DFT results

monoclinic HfO2(-111) fluorinated to 18.3 F atoms/nm², F atom (bonded to H, and to Hf of the surface; donating an H bond to F) of intact adsorbed HF, coverage = 0.76/nm2
functional: PBEsol ΔSCF on r2SCAN+rVV10 geometries
remark: its lab check passed, but had no case like this; the surface is metastable, as it has a lower form; a bond of the surface opens
core-level F 1s binding energy (from the vacuum level of the adsorbate-free surface, calibrated to one measured line): 693.50 eV

the reaction Ir(MeCp)(cod)* → Ir(cod)* + (MeCp)* on Ir(211) precovered with 7.7 O per nm², 1.82 nm² cell, cod: 1,5-cyclooctadiene
functional: harmonic transition-state theory on RPBE//rev-vdW-DF2
remark: an adsorbed state may be short-lived; may be too fast, as any rise to the separated fragments isn't counted
log10 of the forward rate constant in s⁻¹ (200 °C): -12.9
log10 of the forward rate constant in s⁻¹ (300 °C): -8.8
log10 of the forward rate constant in s⁻¹ (400 °C): -5.9

indium gallium zinc oxide [R3m], Ag_{In}, neutral defect with 2 unpaired electrons, host modeled as ordered
functional: GGA-PBEsol
distance from Ag to O (the 6 nearest O): 2.20 Å
stretching force constant between Ag and O (the 6 nearest O): 3.9 eV/Å²

a shorted capacitor of polar (Pca21) Hf0.5Zr0.5O2 (001) between Ti-ended TiN(111) electrodes, 8 cation planes thick, ordered alloy, rock-salt TiN strained to fit the film, single domain, polarization counted from cubic fluorite, with Al in place of all the outermost cations and 1/2 O removed for each outermost cation at its top interface, polarized toward the top interface
functional: r2SCAN+rVV10
remark: not checked against measurements; an interface reacted
out-of-plane polarization in the film's middle as a share of the bulk's: 93 %

a-HfO2/a-Al2O3 stack, O atom (bonded to 3 Al at 1.74 to 2.01 Å; 4.7 Å from the defect's centre; 2.5 Å into the amorphous Al2O3 from the interface) at an O vacancy (charge 0; 0.1 Å into the amorphous Al2O3 from the interface) in a stack
functional: r2SCAN ΔSCF on HSE06 geometries
remark: atoms' shifts narrowly missed their lab check; one small model of the interface; a lower structure may be missing
core-level O 1s binding-energy shift (relative to the same atom without the defect): -0.02 eV

decomposition of adsorbed SiCl4 to adsorbed SiCl3 and adsorbed Cl on silicon-terminated tetragonal WSi2(112) with 8.0 preadsorbed chlorine atoms per square nanometer, 1.24 nm² of surface per periodic cell
functional: rev-vdW-DF2
remark: the layer has a lower arrangement that the search missed; the barrier may be too high, as the path starts above the reactants' lowest state; the surface itself rearranges; the layer rearranges into a higher form than its reference, and a lower one may exist; may include a further rebuilding of the surface
Cl-Si distance in the transition state (breaking bond): 2.31 Å
magnitude of the transition state's imaginary frequency (rigid slab): 98 cm-1
net Bader charge on the adsorbate in the transition state: -0.35 e
zero-point correction to the forward barrier: -0.02 eV

dimerized Ge(100) (2×1) fully covered by OH/H pairs, one per dimer, with the OH groups in line along one side of the row, F atom (in C5H2F6O2; bonded to C; one of 6 alike) of reacted hexafluoroacetylacetone (enol) (turned into C5H3F6O3 (with OH from the slab, on Ge)), coverage = 0.78/nm2
functional: r2SCAN+rVV10
remark: other products may be lower
bond length F-C: 1.34 Å
height above the adsorbate-free surface's top heavy atom: 1.2 Å

amorphous mixed oxide of indium, gallium and zinc in the atomic proportions 1:2:1, In atom (neighbours O at 2.03, 2.05, 2.07 and 2.07 Å; nearest metal Zn at 3.27 Å; 2.26 Å from the defect) at an O vacancy (charge +2; the missing O was bonded to 2 In, 1 Ga and 1 Zn; nearest metals Ga at 2.1 Å, In at 2.3 Å, Zn at 2.6 Å, In at 3.1 Å and Zn at 3.3 Å)
functional: r2SCAN ΔSCF
remark: not checked against measurements; a learned potential made the glass; without the cell's charged background, about 0.2 eV higher per unit of positive charge
core-level In 3d binding-energy shift (relative to its element's mean in the defect-free film): 0.57 eV

the aqueous cleavage of the Sc-O bond of ScF2(H2O)-OSc(OH)2(H2O) (a cluster model of Sc2O3) by H2O2 (keeping its O-O bond), 3 further explicit waters, etchant at 1 mol/L, a path on which the metal first binds the new group
functional: ωB97M-V/SMD//B3LYP-D4
remark: this method missed its lab check; includes the metal's uptake of water; the metal may hold too few waters; forms with a further bridge, which can be much lower, were left out
Gibbs energy of the reactant complex relative to the separated reactants (25 °C): -79.6 kJ/mol
Gibbs energy of the first transition state relative to the separated reactants (Sc-O forms, 25 °C): -60.5 kJ/mol
Gibbs energy of the first intermediate relative to the separated reactants (with the bond whole and a new group other than water on the metal, 25 °C): -89.1 kJ/mol
Gibbs energy of the second intermediate relative to the separated reactants (with the bond whole and a new group other than water on the metal, 25 °C): -97.6 kJ/mol
Gibbs energy of the third intermediate relative to the separated reactants (with the bond whole and a new group other than water on the metal, 25 °C): -93.2 kJ/mol
Gibbs energy of the fourth transition state relative to the separated reactants (Sc-O breaks, 25 °C): -48.0 kJ/mol

unmodified aluminum (111), ordered monolayer of the sulfonic acid C8H18O3S (R-SO3H → RSO3* + ½ H2, R = octyl), 4.84 molecules/nm², 1 per cell
functional: rev-vdW-DF2
remark: not checked against measurements
work function of the uncoated surface: 4.32 eV

amorphous mixed oxide of indium, gallium and zinc in the atomic proportions 2:1:3, O atom (bonded to 1 In and 3 Zn; 3.53 Å from the defect) at interstitial H (charge +1; as a hydroxyl; nearest metals Zn at 2.2 Å, Zn at 2.4 Å, Zn at 2.4 Å, Zn at 2.5 Å and Zn at 3.2 Å)
functional: r²SCAN
remark: such values missed their lab check; a learned potential made the glass; includes a lasting rearrangement of the glass
quadrupole coupling C_Q of ¹⁷O: -1.58 MHz
field-gradient asymmetry η: 0.18

amorphous oxide of In and Ga in the atomic ratio 1:5, Ga atom (bonded to 5 O at 1.87 to 2.08 Å), quenched structure 8, no defects
functional: HSE06 on r2SCAN geometries
remark: such values missed their lab check; a learned potential made the glass
quadrupole coupling C_Q of ⁷¹Ga: -8.3 MHz